Calculated properties

Formula  Symmetry  System  Functional  Remark  Calculated electronic band gap [eV]  experiment
monoclinic ordered RhI2.5Br0.5  Cm, No. 8  -  DFT-HSE06  -  1.83  -
trigonal Ga7AlN4P4  P3m1, No. 156  -  DFT (LDA)  -  0.00  -
orthorhombic TaNi  Pnma, No. 62  -  DFT-HSE06  -  0.00  -
wurtzite-kesterite Cu2ZnSiS4  -  -4.5% biaxial strain parallel to (001)  CAM-B3LYP  -  5.95  unstrained Cu2ZnSiS4 (wurtz-stannite, Pmn21): band gap = 3.1 eV (indirect, E parallel to c, extrapolated to 0 K)
C5H5NS3  P-1  -  rVV10  -  1.66  -
MnPb4  Fmmm  -  PBEsol+DMFT  not the ground state  0.00  -
hexagonal Mn3Fe  P63/mmc, No. 194  -  DFT-r2SCAN  -  0.00  -
rhombohedral AuInSTe  R3m, No. 160  -  DFT-r2SCAN  -  0.00  -
tetragonal Mg2AuInS4  I-42m, No. 121  +3% biaxial strain parallel to (001)  TASK  -  2.27  -
rhombohedral InGa2BP4  R3m, No. 160  -  DFT-HSE06  -  0.81  -
rhombohedral Pb4ZnSeTe4  R3m, No. 160  -  DFT-HSE06  -  1.10  -
rhombohedral Pb3Zn2STe4  R3m, No. 160  at p = 1.5 GPa  AM05  -  0.00  -
orthorhombic In4Te3  Pnnm, No. 58  -3% biaxial strain parallel to (100)  DFT-HSE06  -  0.32  unstrained In4Te3 (In4Se3 type, orthorhombic, Pnnm): band gap = 0.48 eV (direct)
orthorhombic PdAg2Se  Cmcm, No. 63  -0.75% biaxial strain parallel to (001)  DFT-HSE06  -  0.00  -
monoclinic ZrSnS2Se2  C2/m, No. 12  -  DFT-HSE06  doubtful  0.22  -
cubic BaSiCl6  Fm-3m, No. 225  -  GLLB-SC  -  5.76  -